First-principles data

hybrid DFT (HSE06) run on Co2PtNi3Al6, (100) film, about 12 Å thick ({102} on the underlying tetragonal axes), with Ru for the outermost Co finished: calculated band gap = 0.00 eV
DFT (r2SCAN) run on La2In (space group Pnma), (010) slab, d_slab = 5.5 Å finished: calculated band gap = 0.00 eV
TASK run on BSe (space group R3m), sheet, 1 layer finished: calculated band gap = 3.46 eV
hybrid DFT (HSE06) run on CuTeSe (space group P213), (001) surface, 9.4 Å film finished: calculated band gap = 0.00 eV; vs expt.: bulk CuTeSe (phase not stated): band gap = 0 eV (a metal, no gap)
hybrid DFT (HSE06) run on Ti3MoC4 (space group R-3m), (11-20) surface, 4.6 Å film finished: calculated band gap = 0.00 eV
PBEsol+DMFT run on MnFe2PtCo2 (space group P2/m) finished: calculated band gap = 0.00 eV
HISS run on CrPdP (space group P-62m), (10-10) slab, d_slab = 10.9 Å finished: calculated band gap = 0.00 eV
hybrid DFT (HSE06) run on Pt2B (space group Fddd), (010) surface, 8.6 Å film finished: calculated band gap = 0.00 eV
DFT-LDA run on Hf2SnSe6 (space group P-31m), ultrathin sheet, 2-layer stack (remark: doubtful: the gap is so narrow that the bands may be crossed or inverted) finished: calculated band gap = 0.05 eV
hybrid DFT (HSE06) run on Sr2Ga3 (space group Fdd2), (100) slab, d_slab = 7.8 Å finished: calculated band gap = 0.00 eV
hybrid DFT (HSE06) run on c-Zr3N4 finished: calculated band gap = 1.58 eV; vs expt.: band gap = 1.6 eV (cubic Th3P4 type, direct; spectroscopy combined with theory, soft X-ray spectroscopy)
hybrid DFT (HSE06) run on Au5Ag4 (space group I4/mmm), (100) slab, d_slab = 8.6 Å finished: calculated band gap = 0.00 eV